First-principles data

r²SCAN+rVV10 predicts that non-polar orthorhombic (Pbcn) HfO2 with Y on 12.5% of the cation sites, Ti on 6.25% of the cation sites and compensating vacancies on 3.12% of the O sites (stress-free, one quasi-random Hf26Y4Ti2O62 cell) has an effective coordination number of O of 2.8 and a mean bond length of O of 2.074 Å.
HSE gives Cl on O's site next to Nb on Zr's site in monoclinic ZrO2 (space group P21/c) (charge -1, spin 1/2, on the O site with 3 Zr at a mean 2.09 Å, about C1 symmetry, nucleus: O with 3 Zr at 2.05 to 2.16 Å, 3.42 Å from the atom with the most spin) a net p spin on the atom (in its PAW sphere) of 0.008 electrons.